DFT results

CoSi2 (space group Fm-3m), interstitial Ta next to a vacancy of Co, in a hole beside the vacant site by RPBE + defect scattering theory (remark: not checked against measurements; probably only metastable against splitting into two defects) -> Δρ0/c in the dilute limit 18.8 μΩ cm per at.%